First-principles data

KTlI2 [P-3m1] by DFT-PBEsol (remark: without LO-TO splitting) => top optical phonon 116 cm⁻¹
HgZnSTe [P3m1] by DFT (LDA) (remark: without LO-TO splitting) => top optical phonon 302 cm⁻¹
aluminium dichloride (AlCl2) [#52] by PET-OMat-S (machine-learned potential) (remark: without LO-TO splitting) => top optical phonon 499 cm⁻¹
SnSe, two-dimensional crystal, under an in-plane biaxial strain of +1.5% by MACE-MPA-0 (machine-learned potential) (remark: without LO-TO splitting) => top optical phonon 188 cm⁻¹
hexagonal VB$_{2}$ by PET-OMAD-S (machine-learned potential) (remark: without LO-TO splitting) => top optical phonon 932 cm⁻¹
TiTaRuAl [P4mm] by DFT-PBE (remark: without LO-TO splitting) => top optical phonon 280 cm⁻¹
ordered Cd$_{0.5}$Hg$_{0.5}$Se [P-4m2], (001) plane strained biaxially by +0.5% by SevenNet-l3i5+D3(BJ) (machine-learned potential) (remark: without LO-TO splitting) => top optical phonon 182 cm⁻¹
In2Ga2AsPSb2 [Pm] by PET-OMat-S+D3(BJ) (machine-learned potential) (remark: without LO-TO splitting) => top optical phonon 308 cm⁻¹
NaBiHf$_{2}$O$_{6}$ [R3] by DFT-PBEsol (remark: without LO-TO splitting) => top optical phonon 782 cm⁻¹
InGaTe2, sheet by MACE-MPA-0+D3(BJ) (machine-learned potential) (remark: without LO-TO splitting) => top optical phonon 237 cm⁻¹
HfZrTi$_{2}$S$_{8}$ [Pm] by MACE-MPA-0 (machine-learned potential) (remark: without LO-TO splitting) => top optical phonon 325 cm⁻¹
Cd$_{2}$Mn$_{2}$SeTe$_{3}$ [Cm] by SevenNet-0+D3(BJ) (machine-learned potential) (remark: without LO-TO splitting) => top optical phonon 220 cm⁻¹